Calculated properties

1. GaAl₂As₃ (space group No. 36), neutral arsenic monovacancy (next to 3 Al and 1 Ga), 72-atom cell, from the pure elements: DFT-LDA (remark: doubtful: it includes the strain energy of another functional's geometry) defect formation energy 3.78 eV
2. Mg6YAg4 (space group P-6m2), neutral Mg vacancy (4-fold site), 33-atom cell, from the pure elements: DFT (PBEsol) defect formation energy 1.10 eV
3. Ba₃Pd₄Au₄ (space group No. 121), neutral gold monovacancy, 33-atom cell, from the pure elements: PET-OMAD-S (machine-learned potential) defect formation energy 0.98 eV
4. Mg2HfTi3O10 (space group Cm), neutral Ti vacancy (site 3 of 3), 48-atom cell, from the pure elements: r²SCAN+D3(BJ)-ATM (remark: doubtful: it includes the strain energy of another functional's geometry) defect formation energy 14.98 eV
5. ZrTa₃C₄ (space group No. 166), neutral zirconium monovacancy, 32-atom cell, from the pure elements: MACE-MPA-0 (machine-learned potential) defect formation energy 5.64 eV
6. Hf₂ZrTiO₈ (space group No. 111), neutral oxygen monovacancy (3-fold site), 24-atom cell, from the pure elements: DFT (r2SCAN) (remark: doubtful) defect formation energy 6.44 eV
7. SnSiGe₂ (space group No. 26), neutral germanium monovacancy (site 4 of 4), 32-atom cell, from the pure elements: MACE-MPA-0 (machine-learned potential) defect formation energy 1.04 eV
8. MgPt₅Ag₂ (space group No. 12), neutral magnesium monovacancy, 32-atom cell, from the pure elements: DFT (r2SCAN) defect formation energy 3.11 eV
9. In3AlAsSb3 (space group C2), neutral Al interstitial, 48-atom cell, from the pure elements: DFT (PBEsol) (remark: doubtful) defect formation energy 1.57 eV
10. Ta2Sn3SSe9 (space group P3m1), neutral Se vacancy (site 2 of 9), 45-atom cell, from the pure elements: HSE06+D3(BJ) (remark: doubtful: it includes the strain energy of another functional's geometry) defect formation energy 2.84 eV
11. AcCN₂F (space group No. 11), neutral carbon interstitial, 40-atom cell, from the pure elements: hybrid DFT (HSE06) defect formation energy 4.32 eV
12. TiMoSi (space group No. 62), neutral molybdenum antisite on the silicon site, 24-atom cell, from the pure elements: hybrid DFT (HSE06) (remark: doubtful: it includes the strain energy of another functional's geometry) defect formation energy 4.29 eV
13. Sc₂NiAl₈ (space group No. 123), neutral nickel interstitial, 44-atom cell, from the pure elements: DFT (r2SCAN) defect formation energy -0.30 eV
14. Sn2S3Te (space group P3m1), neutral S vacancy (site 5 of 6), 48-atom cell, from the pure elements: DFT (r2SCAN) (remark: doubtful: it includes the strain energy of another functional's geometry) defect formation energy 1.79 eV
15. Ga8P3As4Sb (space group Pm), neutral P-on-As antisite (site 3 of 4), 32-atom cell, from the pure elements: DFT (r2SCAN) defect formation energy -0.09 eV
16. Ca2Cu3Zn (space group Fmmm), neutral Zn vacancy, 36-atom cell, from the pure elements: PET-OMAD-S (machine-learned potential) defect formation energy 0.86 eV